First-principles data

Task: estimate the RPBE result for a single Rh adatom on Pd(100) (remark: the same calculation in r2SCAN+rVV10 missed its lab check on barriers; the slab's magnetism may be an artefact).
Answer: adatom migration barrier for hopping in the most favorable direction 0.926 eV and exchange diffusion barrier with a surface atom 0.613 eV

Q: What does PBEsol give for a single Y adatom on uncoated AlN(101̄0) (remark: the same calculation in r2SCAN+rVV10 missed its lab check on barriers)?
A: The adatom migration barrier for hopping in the most favorable direction is 0.829 eV and the ΔE_hop, second easiest direction is 2.791 eV.

Q: What does r²SCAN+rVV10 give for a lone Pt adatom on an octahedrally coordinated (1T) PtS₂ monolayer (remark: this method missed its lab check on barriers)?
A: The adatom migration barrier for hopping in the most favorable direction is 0.177 eV.

Task: estimate the r²SCAN+rVV10 result for a single Rh adatom on the Ag(100) surface (remark: this method missed its lab check on barriers).
Answer: adatom migration barrier for hopping in the most favorable direction 0.894 eV and exchange diffusion barrier with a surface atom 0.515 eV

Task: estimate the r²SCAN+rVV10 result for a single Co adatom on one layer of pseudomorphic Ir on Rh(111) (remark: not checked against measurements; the program warned about an electronic state; the slab's magnetism may be an artefact; the added element's arrangement is assumed).
Answer: adatom migration barrier for hopping in the most favorable direction 0.190 eV

Task: estimate the rev-vdW-DF2 result for a lone Ir adatom on biaxially stretched graphene (3% tensile strain) (remark: the same calculation in r2SCAN+rVV10 missed its lab check on barriers).
Answer: adatom migration barrier for hopping in the most favorable direction 0.001 eV

Task: estimate the HSE06//r²SCAN+rVV10 result for a single Zr adatom on monolayer MoSe₂ (remark: the same calculation in r2SCAN+rVV10 missed its lab check on barriers; the adatom is metastable, as it's lower once it enters or rearranges the surface).
Answer: adatom migration barrier for hopping in the most favorable direction 0.578 eV

Task: estimate the r²SCAN+rVV10 result for a single Co adatom on the Al(111) surface alloy with 25 at.% Mo in the outermost layer (remark: not checked against measurements; the adatom is metastable, as it's lower once it enters or rearranges the surface; the adatom is partly embedded, or the surface buckles under it; functionals disagree on its spin; the slab's magnetism may be an artefact; the added element's arrangement is assumed).
Answer: adatom migration barrier for hopping in the most favorable direction 0.440 eV and exchange diffusion barrier with a surface atom 0.360 eV

Q: What does RPBE give for a single Ta adatom on W(110) under 1.5% of biaxial tension (remark: not checked against measurements)?
A: The adatom migration barrier for hopping in the most favorable direction is 0.742 eV.

Q: What does HSE06//r²SCAN+rVV10 give for a single V adatom on monolayer WSe2 (remark: the same calculation in r2SCAN+rVV10 missed its lab check on barriers)?
A: The adatom migration barrier for hopping in the most favorable direction is 0.240 eV.

Q: What does RPBE give for a single Os adatom on the Ni(111) surface (remark: the same calculation in r2SCAN+rVV10 missed its lab check on barriers)?
A: The adatom migration barrier for hopping in the most favorable direction is 0.073 eV.

Q: What does rev-vdW-DF2 give for a lone N adatom on an octahedrally coordinated (1T) SnS₂ monolayer (remark: the same calculation in r2SCAN+rVV10 missed its lab check on barriers; the adatom is metastable, as it's lower once it enters or rearranges the surface; it may sink or react before it hops)?
A: The adatom migration barrier for hopping in the most favorable direction is 0.987 eV.

Q: What does r²SCAN+rVV10 give for a single Pd adatom on bare anatase TiO2(101) (remark: this method missed its lab check on barriers)?
A: The adatom migration barrier for hopping in the most favorable direction is 0.342 eV and the ΔE_hop, second easiest direction is 0.435 eV.

Task: estimate the r²SCAN+rVV10 result for isolated Na_ad on H:Ge(100)-(2×1) (one Ge–H bond per dimer atom) (remark: this method missed its lab check on barriers; it lies within the top layers, so is no ordinary adatom; may depend on the cell and k-mesh).
Answer: adatom migration barrier for hopping in the most favorable direction 0.033 eV and ΔE_hop, second easiest direction 0.350 eV

Task: estimate the RPBE result for a single Pd adatom on the Ta(100) surface (remark: the same calculation in r2SCAN+rVV10 missed its lab check on barriers).
Answer: adatom migration barrier for hopping in the most favorable direction 0.995 eV

Q: What does RPBE give for a single Ni adatom on bare TiC(100) (remark: the same calculation in r2SCAN+rVV10 missed its lab check on barriers)?
A: The adatom migration barrier for hopping in the most favorable direction is 0.107 eV.